Computed values

LAK on r2SCAN geometries run on amorphous-phase In2O3, In atom (bonded to 6 O; 2.48 Å from the defect) at interstitial H (charge -1; as a hydroxyl; nearest metals In at 2.5 Å, In at 2.6 Å, In at 2.7 Å, In at 2.8 Å and In at 2.9 Å) (remark: such values missed their lab check, which had only other elements; a learned potential made the glass; it may ionize in a larger cell; metals trap two of the electrons, and in HSE06 such forms are almost never as stable as charge +1; includes a lasting rearrangement of the glass) finished: quadrupole coupling C_Q of ¹¹⁵In = 129 MHz
DFT (r2SCAN) run on amorphous indium gallium oxide with an atomic In:Ga ratio of 3:1, In atom (bonded to 5 O; 3.51 Å from the defect) at an O vacancy holding two H (charge +2; as one H on metal and a hydroxyl; the missing O was bonded to 2 In and 2 Ga; nearest metals Ga at 1.8 Å, In at 2.4 Å, Ga at 2.4 Å, In at 2.4 Å and Ga at 3.4 Å) (remark: such values missed their lab check, which had only other elements; a learned potential made the glass) finished: quadrupole coupling C_Q of ¹¹⁵In = -244 MHz, field-gradient asymmetry η = 0.87
HSE06 on r2SCAN geometries run on amorphous In-Ga-Zn oxide (In:Ga:Zn = 3:2:1), In atom (bonded to 5 O at 2.07 to 2.24 Å), defect-free, quenched sample 7 (remark: such values missed their lab check, which had only other elements; a learned potential made the glass) finished: quadrupole coupling C_Q of ¹¹⁵In = 369 MHz
HSE06 on r2SCAN geometries run on amorphous InGaZnO_x (In/Ga/Zn molar ratio 10/1/1), In atom (neighbours O at 2.06, 2.09, 2.13, 2.16 and 2.23 Å; nearest metal In at 3.20 Å; 2.72 Å from the defect) at interstitial H (charge +1; as a hydroxyl; nearest metals In at 2.7 Å, In at 2.7 Å, In at 2.7 Å, In at 3.2 Å and In at 3.2 Å) (remark: such values missed their lab check, which had only other elements; a learned potential made the glass; the structure isn't a minimum in HSE06; the sign means little, as η is near 1) finished: quadrupole coupling C_Q of ¹¹⁵In = -203 MHz, field-gradient asymmetry η = 0.96
LAK on r2SCAN geometries run on amorphous In-Zn oxide (In:Zn = 5:1), In atom (bonded to 6 O; 2.65 Å from the defect) (the lower in coupling of 2 such) at interstitial H (charge -1; as a hydroxyl; nearest metals Zn at 2.4 Å, In at 2.6 Å, In at 2.6 Å, In at 2.7 Å and In at 2.9 Å) (remark: such values missed their lab check, which had only other elements; a learned potential made the glass; metals trap two of the electrons, and in HSE06 such forms are almost never as stable as charge +1; includes a lasting rearrangement of the glass) finished: quadrupole coupling C_Q of ¹¹⁵In = -208 MHz
DFT (r2SCAN) run on amorphous-phase InGaZnO4, In atom (bonded to 5 O; 3.27 Å from the defect) at an O vacancy with one H 2.7 Å away (charge -1; as H on metal; the missing O was bonded to 1 In and 3 Zn; the metals nearest to the vacant site are In at 1.4 Å, Zn at 2.2 Å, Zn at 2.4 Å, Zn at 3.0 Å and In at 3.2 Å) (remark: such values missed their lab check, which had only other elements; a learned potential made the glass; metals trap two of the electrons, and in HSE06 such forms are almost never as stable as charge +1; includes a lasting rearrangement of the glass) finished: quadrupole coupling C_Q of ¹¹⁵In = -190 MHz, field-gradient asymmetry η = 0.70
DFT (r2SCAN) run on amorphous In-Zn oxide (In:Zn = 2:1), In atom (bonded to 6 O; 2.61 Å from the defect) at interstitial H (charge +1; as a hydroxyl; nearest metals Zn at 2.4 Å, Zn at 2.5 Å, In at 2.6 Å, Zn at 2.6 Å and Zn at 3.0 Å) (remark: such values missed their lab check, which had only other elements; a learned potential made the glass; the sign means little, as η is near 1) finished: quadrupole coupling C_Q of ¹¹⁵In = 123 MHz, field-gradient asymmetry η = 0.91
DFT (r2SCAN) run on amorphous indium gallium oxide with an atomic In:Ga ratio of 2:1, In atom (bonded to 6 O at 2.11 to 2.32 Å), pristine structure from quench run 4 (remark: such values missed their lab check, which had only other elements; a learned potential made the glass) finished: quadrupole coupling C_Q of ¹¹⁵In = 205 MHz, field-gradient asymmetry η = 0.80
DFT (r2SCAN) run on amorphous indium zinc oxide with an atomic In:Zn ratio of 1:3, In atom (bonded to 6 O; 3.70 Å from the defect) at an O vacancy holding one H (charge -1; as H on metal; the missing O was bonded to 3 In and 1 Zn; nearest metals Zn at 1.8 Å, In at 1.9 Å, Zn at 2.0 Å, In at 2.8 Å and In at 3.7 Å) (remark: such values missed their lab check, which had only other elements; a learned potential made the glass; it may ionize in a larger cell; metals trap two of the electrons, and in HSE06 such forms are almost never as stable as charge +1; includes a lasting rearrangement of the glass) finished: quadrupole coupling C_Q of ¹¹⁵In = 141 MHz, field-gradient asymmetry η = 0.77
LAK on r2SCAN geometries run on amorphous In-Ga-Zn oxide (In:Ga:Zn = 4:1:1), In atom (bonded to 5 O; to 6 O without the defect; 2.67 Å from the defect) at an O vacancy with one H 3.6 Å away (charge -1; as H on metal; the missing O was bonded to 2 In, 1 Ga and 1 Zn; the metals nearest to the vacant site are Zn at 1.8 Å, In at 1.8 Å, Zn at 2.5 Å, In at 2.7 Å and In at 3.5 Å) (remark: such values missed their lab check, which had only other elements; a learned potential made the glass; it may ionize in a larger cell; metals trap two of the electrons, and in HSE06 such forms are almost never as stable as charge +1) finished: quadrupole coupling C_Q of ¹¹⁵In = 203 MHz
DFT (r2SCAN) run on amorphous In-Zn oxide (In:Zn = 1:1), In atom (bonded to 6 O at 2.10 to 2.28 Å), defect-free, quenched sample 6 (remark: such values missed their lab check, which had only other elements; a learned potential made the glass) finished: quadrupole coupling C_Q of ¹¹⁵In = 144 MHz, field-gradient asymmetry η = 0.68
HSE06 on r2SCAN geometries run on amorphous In-Ga-Zn oxide (In:Ga:Zn = 1:4:1), In atom (bonded to 4 O at 2.04 to 2.14 Å), defect-free, quenched sample 8 (remark: such values missed their lab check, which had only other elements; a learned potential made the glass) finished: quadrupole coupling C_Q of ¹¹⁵In = -219 MHz
LAK on r2SCAN geometries run on amorphous In-Ga-Zn oxide (In:Ga:Zn = 3:1:1), In atom (bonded to 5 O; 3.44 Å from the defect) at interstitial H (charge +1; as a hydroxyl; nearest metals In at 2.4 Å, Zn at 2.6 Å, In at 2.6 Å, In at 2.9 Å and Ga at 3.0 Å) (remark: such values missed their lab check, which had only other elements; a learned potential made the glass) finished: quadrupole coupling C_Q of ¹¹⁵In = -303 MHz